First-principles data

We ran r²SCAN with HSE06 band edges on the point defect Bi$_{\mathrm{Hf}}$ in monoclinic hafnium(IV) oxide (P2$_1$/c, No. 14) (remark: spin-orbit coupling matters here, and is left out; a charge may not be stable; the host's gap may be too narrow; this method missed its lab check) and found that its (+/0) charge transition level above the VBM is 1.91 eV, its (+/0) charge transition level below the CBM is 3.78 eV, its (0/-) charge transition level above the VBM is 1.91 eV and its (0/-) charge transition level below the CBM is 3.77 eV.

When the point defect Na$_{\mathrm{Si}}$ in 4H-carborundum (P6$_3$mc, No. 186) (Wyckoff 2a site, 4-fold coordinated by C, mean neighbour distance 1.88 Å) is calculated with r²SCAN with HSE06 band edges (remark: the host's gap may be too narrow), the (0/-) charge transition level above the VBM is 1.62 eV, the (0/-) charge transition level below the CBM is 1.52 eV, the (-/2-) charge transition level above the VBM is 2.05 eV and the (-/2-) charge transition level below the CBM is 1.09 eV.